Computed values

| compound | case | functional | remark | long-range migration barrier from the deepest site (charge +1) [eV] |
|---|---|---|---|---|
| a-InGaZnO₄ (cooled at 3 K/ps) with interstitial H | simulation cell of 168 atoms, sample ID 4 | HSE06 | a learned potential made the glass; the activation energy is too high, to judge by measurements | 1.25 |